{"formula": "W4S5Se3", "sg": "Pm", "case": "+2% biaxial strain in the (001) plane", "xc": "PBE+D3(BJ)", "volume [Å³/atom]": 18.9}
{"formula": "orthorhombic Au4AgIn2Sn", "sg": "Pmm2", "xc": "DFT-PBE", "formation energy [eV/atom]": -0.11}
{"formula": "trigonal Ga2B4N5P", "sg": "P3m1", "case": "constrained to the Al2B4N5P lattice", "xc": "DFT (LDA)", "calculated band gap [eV]": 0.00}
{"formula": "cubic Fe3Sb", "sg": "Pm-3m", "xc": "DFT-PBE", "magnetic moment [μB/atom]": 1.88}
{"formula": "1:2 ordered perovskite Sr3NiTa2O9", "xc": "PBE+U", "volume [Å³/atom]": 13.2}
{"formula": "orthorhombic LaPb2NbO6", "sg": "Amm2", "xc": "DFT-PBE", "lattice constant a [Å]": 8.045, "lattice constant b [Å]": 6.575, "lattice constant c [Å]": 7.062, "density [g/cm³]": 6.599, "mean distance to the nearest neighbour [Å]": 2.086, "shortest distance from O to its first shell of neighbours [Å]": 1.824}
{"formula": "wolframite indium tantalate", "sg": "P2/c", "xc": "DFT-PBEsol", "static dielectric constant": 17.6}
{"formula": "Bi3V3N8", "sg": "Pm", "xc": "DFT-PBE", "volume [Å³/atom]": 17.5}